First-principles data

r2SCAN ΔSCF predicts that an oxygen monovacancy adjacent to a substitutional gallium impurity at the magnesium site (V_O–Ga_Mg) in rocksalt magnesium monoxide (charge -1, atom: Ga with 5 O at 2.31 to 2.49 Å and 8 Mg at 2.86 to 2.98 Å, part of the defect) (remark: such values missed their lab check, which had only other elements) has a core-level Ga 2p binding-energy shift (relative to Ga on Mg's site at charge +1) of -3.15 eV, an initial-state part of the Ga 2p shift (relative to Ga on Mg's site at charge +1) of -2.26 eV and a final-state (screening) part of the Ga 2p shift (relative to Ga on Mg's site at charge +1) of -0.89 eV. r2SCAN ΔSCF predicts that a Ga atom (neighbours O at 1.84, 1.85 and 1.97 Å; H at 1.56 Å; nearest metal Zn at 3.06 Å; 1.56 Å from the defect) at interstitial H (charge -1; as H on metal; nearest metals Ga at 1.6 Å, Ga at 2.0 Å, Ga at 2.5 Å, Ga at 3.1 Å and Zn at 3.4 Å) in non-crystalline Ga-Zn oxide of metal composition Ga:Zn = 2:1 (remark: not checked against measurements; a learned potential made the glass; usually not the lowest form at this charge; without the cell's charged background, about 0.2 eV higher per unit of positive charge) has a core-level Ga 2p binding-energy shift (relative to its element's mean in the defect-free film) of 0.25 eV. PBEsol ΔSCF on HSE06 geometries gives a Ga atom (bonded to 4 N at 1.92 to 2.02 Å; 2.4 Å from the defect's centre; 3.5 Å into the GaN from the interface at the Ga face (0001) of GaN) at interstitial H (charge +1; 1.3 Å into the GaN from the interface at the Ga face (0001) of GaN) in a stack of Al2O3/GaN(0001) stack (remark: atoms' shifts narrowly missed their lab check; one small model of the interface; the glass has partly ordered) a core-level Ga 2p binding-energy shift (relative to the same atom without the defect) of 0.35 eV, an initial-state part of the Ga 2p shift (relative to the same atom without the defect) of 0.33 eV and a final-state (screening) part of the Ga 2p shift (relative to the same atom without the defect) of 0.02 eV. HSE06 ΔSCF on r2SCAN geometries gives a substitutional gallium impurity at the zirconium site adjacent to a substitutional gallium impurity at the zirconium site (Ga_Zr–Ga_Zr) in monoclinic zirconium(IV) oxide in P2_1/c, no. 14 (charge 0, atom: Ga with 6 O at 1.88 to 2.40 Å, part of the defect) (remark: such values missed their lab check, which had only other elements) a core-level Ga 2p binding-energy shift (relative to Ga on Zr's site at charge -1) of -0.01 eV. r2SCAN ΔSCF gives a Ga atom (neighbours O at 1.82, 1.82 and 1.94 Å; H at 1.63 Å; nearest metal In at 3.10 Å; 1.63 Å from the defect) at an O vacancy holding one H (charge +1; as H on metal; the missing O was bonded to 1 In and 2 Ga; nearest metals Ga at 1.7 Å, Ga at 2.2 Å, In at 2.3 Å, In at 3.0 Å and Zn at 3.4 Å) in amorphous multicomponent oxide with In, Ga and Zn cations in a mole ratio of 2:1:1 (remark: not checked against measurements; a learned potential made the glass; without the cell's charged background, about 0.2 eV higher per unit of positive charge) a core-level Ga 2p binding-energy shift (relative to its element's mean in the defect-free film) of -0.05 eV. HSE06 ΔSCF predicts that a Ga atom (bonded to 3 O at 1.88 to 2.10 Å and 1 Zn at 2.46 Å; 1.4 Å from the defect's centre; 2.7 Å into the amorphous InGaZnO4 from the interface) at an O vacancy (charge 0; 3.9 Å into the amorphous InGaZnO4 from the interface) in a stack of all-amorphous Al2O3-on-InGaZnO4 stack (remark: atoms' shifts narrowly missed their lab check; one small model of the interface; includes a wider rearrangement of the stack) has a core-level Ga 2p binding-energy shift (relative to the same atom without the defect) of -1.08 eV. r2SCAN ΔSCF on HSE06 geometries predicts that a Ga atom (bonded to 3 N at 1.96 to 1.97 Å and 1 Ga at 2.85 Å; 1.9 Å from the defect's centre; 3.7 Å into the GaN from the interface) at an N vacancy (charge 0; spin moment 1 μB; 4.4 Å into the GaN from the interface) in a stack of SiO2 on GaN(1-100) (remark: atoms' shifts narrowly missed their lab check; one small model of the interface; the mean of any spin-split line) has a core-level Ga 2p binding-energy shift (relative to the mean line inside the GaN without the defect) of -0.25 eV. r2SCAN ΔSCF on HSE06 geometries gives a Ga atom (bonded to 3 O at 1.83 to 1.84 Å and 1 N at 1.87 Å; bonded to the added N; 6.8 Å into the amorphous InGa3Zn2O8 from the interface) at N on O's site with added H (charge 0; 4.9 Å into the amorphous InGa3Zn2O8 from the interface) in a stack of all-amorphous HfO2-on-InGa3Zn2O8 stack (remark: atoms' shifts narrowly missed their lab check; one small model of the interface; includes a wider rearrangement of the stack) a core-level Ga 2p binding-energy shift (relative to the same atom without the defect) of -0.68 eV. r2SCAN ΔSCF gives a rhodium interstitial defect (Rh_i) in wurtzite gallium mononitride in P6_3mc, no. 186 (charge +3, atom: Ga with 4 N at 1.81 to 2.07 Å and 1 Rh at 2.32 Å, 2.3 Å from the defect) (remark: such values missed their lab check, which had only other elements) a core-level Ga 2p binding-energy shift (relative to the perfect crystal) of 1.92 eV, an initial-state part of the Ga 2p shift (relative to the perfect crystal) of 2.07 eV and a final-state (screening) part of the Ga 2p shift (relative to the perfect crystal) of -0.15 eV. r2SCAN ΔSCF gives a Ga atom (with a share of the trapped electrons; neighbours O at 1.90, 1.91, 2.07 and 2.12 Å; nearest metal Ga at 2.60 Å; 1.85 Å from the defect) at an O vacancy holding one H (charge -1; as H on metal; the missing O was bonded to 1 In and 2 Ga; nearest metals Ga at 1.8 Å, Ga at 2.0 Å, In at 2.4 Å, Ga at 2.8 Å and In at 3.1 Å) in non-crystalline In-Ga oxide of metal composition In:Ga = 2:1 (remark: not checked against measurements; a learned potential made the glass; it may ionize in a larger cell; metals trap two of the electrons, and in HSE06 such forms are almost never as stable as charge +1; without the cell's charged background, about 0.2 eV higher per unit of positive charge) a core-level Ga 2p binding-energy shift (relative to its element's mean in the defect-free film) of -0.63 eV. r2SCAN ΔSCF gives a Ga atom (neighbours O at 1.81, 1.83 and 1.91 Å; H at 1.58 Å; nearest metal Ga at 3.02 Å; 1.58 Å from the defect) at an O vacancy holding one H (charge -1; as H on metal; the missing O was bonded to 1 In, 2 Ga and 1 Zn; nearest metals Ga at 1.7 Å, Zn at 2.1 Å, In at 2.3 Å, Ga at 2.6 Å and Ga at 3.4 Å) in amorphous In-Ga-Zn oxide (In:Ga:Zn = 1:4:1) (remark: not checked against measurements; a learned potential made the glass; metals trap two of the electrons, and in HSE06 such forms are almost never as stable as charge +1; includes a lasting rearrangement of the glass; without the cell's charged background, about 0.2 eV higher per unit of positive charge) a core-level Ga 2p binding-energy shift (relative to its element's mean in the defect-free film) of 0.02 eV. HSE06 ΔSCF on r2SCAN geometries gives a metal with a share of the trapped electrons at an O vacancy (charge 0) in amorphous form of Ga2O3 (remark: not checked against measurements; a learned potential made the glass; some sites include a lasting rearrangement of the glass) a core-level Ga 2p binding-energy shift (relative to its element's mean in the defect-free film, mean over 62 sites where that is Ga) of -0.38 eV, a core-level Ga 2p binding-energy shift (relative to its element's mean in the defect-free film, lowest of 62 sites where that is Ga) of -1.01 eV, a core-level Ga 2p binding-energy shift (relative to its element's mean in the defect-free film, highest of 62 sites where that is Ga) of 0.23 eV, a scatter (1σ) of the core-level Ga 2p binding-energy shift (over 62 sites where that is Ga) of 0.32 eV, a core-level Ga 2p binding-energy shift (relative to its element's mean in the defect-free film, mean over the 41 sites where it's bonded to 3 O) of -0.34 eV and a core-level Ga 2p binding-energy shift (relative to its element's mean in the defect-free film, mean over the 19 sites where it's bonded to 4 O) of -0.46 eV. r2SCAN ΔSCF gives a Ga atom (neighbours O at 1.82, 1.86, 1.88 and 1.97 Å; nearest metal Ga at 2.75 Å; 2.55 Å from the defect) at an O vacancy (charge +2; the missing O was bonded to 1 In and 2 Ga; nearest metals Ga at 2.4 Å, Ga at 2.6 Å, In at 2.6 Å, In at 3.0 Å and Ga at 3.1 Å) in non-crystalline In-Ga oxide of metal composition In:Ga = 1:5 (remark: not checked against measurements; a learned potential made the glass; includes a lasting rearrangement of the glass; without the cell's charged background, about 0.2 eV higher per unit of positive charge) a core-level Ga 2p binding-energy shift (relative to its element's mean in the defect-free film) of 0.60 eV. HSE06 ΔSCF on r2SCAN geometries predicts that a Ga atom (with a share of the trapped electrons; neighbours O at 1.87, 1.87 and 1.94 Å; nearest metal Ga at 2.39 Å; 1.63 Å from the defect) at an O vacancy with one H 2.2 Å away (charge -1; as H on metal; the missing O was bonded to 2 Ga and 1 Zn; the metals nearest to the vacant site are Ga at 1.6 Å, Ga at 1.7 Å, Zn at 2.4 Å, Ga at 3.0 Å and Ga at 3.1 Å) in amorphous Ga-Zn oxide (Ga:Zn = 5:1) (remark: not checked against measurements; a learned potential made the glass; metals trap two of the electrons; without the cell's charged background, about 0.2 eV higher per unit of positive charge) has a core-level Ga 2p binding-energy shift (relative to its element's mean in the defect-free film) of -0.29 eV. HSE06 ΔSCF on r2SCAN geometries predicts that a Ga atom (neighbours O at 1.86, 1.87, 1.87 and 1.92 Å; nearest metal Zn at 2.83 Å) in non-crystalline Ga-Zn oxide of metal composition Ga:Zn = 1:2 (defect-free, quenched sample 4) (remark: not checked against measurements; a learned potential made the glass) has a core-level Ga 2p binding-energy shift (relative to its element's mean in the defect-free film) of 0.48 eV. LAK ΔSCF on r2SCAN geometries gives a Ga atom (with a share of the trapped electrons; neighbours O at 1.89, 1.91 and 2.01 Å; nearest metal Ga at 2.60 Å; 1.58 Å from the defect) at an O vacancy with one H 2.1 Å away (charge -1; as H on metal; the missing O was bonded to 1 In and 2 Ga; the metals nearest to the vacant site are Ga at 1.6 Å, Ga at 1.6 Å, In at 2.3 Å, Ga at 3.5 Å and Ga at 3.8 Å) in amorphous In-Ga-Zn oxide (In:Ga:Zn = 2:3:1) (remark: not checked against measurements; a learned potential made the glass; metals trap two of the electrons, and in HSE06 such forms are almost never as stable as charge +1; without the cell's charged background, about 0.2 eV higher per unit of positive charge) a core-level Ga 2p binding-energy shift (relative to its element's mean in the defect-free film) of 0.02 eV. HSE06 ΔSCF on r2SCAN geometries predicts that a random atom in amorphous In-Ga-Zn oxide (In:Ga:Zn = 1:1:4) (defect-free) (remark: not checked against measurements; a learned potential made the glass) has a core-level Ga 2p binding-energy shift (relative to its element's mean in the defect-free film, mean over 12 sites) of 0.00 eV, a core-level Ga 2p binding-energy shift (relative to its element's mean in the defect-free film, lowest of 12 sites) of -0.42 eV, a core-level Ga 2p binding-energy shift (relative to its element's mean in the defect-free film, highest of 12 sites) of 0.47 eV, a scatter (1σ) of the core-level Ga 2p binding-energy shift (over 12 sites) of 0.26 eV, a core-level In 3d binding-energy shift (relative to its element's mean in the defect-free film, mean over 12 sites) of -0.05 eV and a core-level In 3d binding-energy shift (relative to its element's mean in the defect-free film, lowest of 12 sites) of -0.32 eV. r2SCAN ΔSCF gives a substitutional beryllium impurity at the gallium site (Be_Ga) in CuAu-I ordered In0.5Ga0.5As in P-4m2, no. 115 (In and Ga in alternate (001) planes (the real alloy is mostly random), charge -1, atom: Ga with 4 As at 2.47 to 2.49 Å, 4.1 Å from the defect) (remark: such values missed their lab check, which had only other elements; one k-point can split like atoms by about 0.3 eV) a core-level Ga 2p binding-energy shift (relative to the perfect crystal) of -0.24 eV, an initial-state part of the Ga 2p shift (relative to the perfect crystal) of -0.24 eV and a final-state (screening) part of the Ga 2p shift (relative to the perfect crystal) of 0.00 eV. PBEsol ΔSCF on HSE06 geometries predicts that a Ga atom (bonded to 1 H at 1.83 Å and 4 N at 1.97 to 2.03 Å; bonded to the added H; 6.1 Å into the GaN from the interface at the Ga face (0001) of GaN) at interstitial H (charge -1; 5.5 Å into the GaN from the interface at the Ga face (0001) of GaN) in a stack of pseudomorphic Al0.25Ga0.75N/GaN(0001) (remark: atoms' shifts narrowly missed their lab check; one small model of the interface; the alloy is an ordered stand-in) has a core-level Ga 2p binding-energy shift (relative to the same atom without the defect) of -0.67 eV and a final-state (screening) part of the Ga 2p shift (relative to the same atom without the defect) of -0.02 eV. LAK ΔSCF on r2SCAN geometries gives a Ga atom (neighbours O at 1.83, 1.84, 1.86 and 1.87 Å; nearest metal In at 3.21 Å) in amorphous multicomponent oxide with In, Ga and Zn cations in a mole ratio of 10:1:1 (defect-free, quenched sample 7) (remark: not checked against measurements; a learned potential made the glass) a core-level Ga 2p binding-energy shift (relative to its element's mean in the defect-free film) of -0.12 eV. r2SCAN ΔSCF gives a Ga atom (with a share of the trapped electrons; neighbours O at 1.84, 1.92 and 1.96 Å; nearest metal In at 2.62 Å; 1.5 Å from the defect) at an O vacancy holding one H (charge -1; as H on metal; the missing O was bonded to 2 In and 1 Ga; nearest metals Ga at 1.5 Å, In at 1.8 Å, In at 2.3 Å, Ga at 3.0 Å and Ga at 3.3 Å) in non-crystalline In-Ga oxide of metal composition In:Ga = 1:1 (remark: not checked against measurements; a learned potential made the glass; it may ionize in a larger cell; metals trap two of the electrons, and in HSE06 such forms are almost never as stable as charge +1; without the cell's charged background, about 0.2 eV higher per unit of positive charge) a core-level Ga 2p binding-energy shift (relative to its element's mean in the defect-free film) of -0.45 eV. r2SCAN ΔSCF predicts that Ca on Al's site next to Ga on Al's site in alpha-Al2O3 in R-3c (charge -1, atom: Ga with 6 O at 1.88 to 2.12 Å, part of the defect) (remark: such values missed their lab check, which had only other elements) has a core-level Ga 2p binding-energy shift (relative to Ga on Al's site at charge 0) of -0.46 eV, an initial-state part of the Ga 2p shift (relative to Ga on Al's site at charge 0) of -0.45 eV and a final-state (screening) part of the Ga 2p shift (relative to Ga on Al's site at charge 0) of -0.01 eV. r2SCAN ΔSCF gives a hydrogen interstitial defect adjacent to a substitutional tellurium impurity at the phosphorus site (H_i–Te_P) in zincblende gallium monophosphide in F-43m, no. 216 (charge 0, atom: Ga with 1 H at 1.62 Å, 3 P at 2.34 Å and 1 Te at 3.03 Å, 1.6 Å from the defect) (remark: such values missed their lab check, which had only other elements; one k-point can split like atoms by about 0.3 eV) a core-level Ga 2p binding-energy shift (relative to the perfect crystal) of -0.46 eV, an initial-state part of the Ga 2p shift (relative to the perfect crystal) of -0.42 eV and a final-state (screening) part of the Ga 2p shift (relative to the perfect crystal) of -0.04 eV. HSE06 ΔSCF on r2SCAN geometries gives a substitutional gallium impurity at the hafnium site adjacent to a substitutional aluminum impurity at the zirconium site (Ga_Hf–Al_Zr) in ordered Hf0.5Zr0.5O2 in Pc, no. 7 (polar orthorhombic phase, Hf and Zr in alternate (001) planes, charge -2, atom: Ga with 5 O at 1.90 to 2.13 Å, part of the defect) (remark: such values missed their lab check, which had only other elements) a core-level Ga 2p binding-energy shift (relative to Ga on Hf's site at charge -1) of -0.07 eV.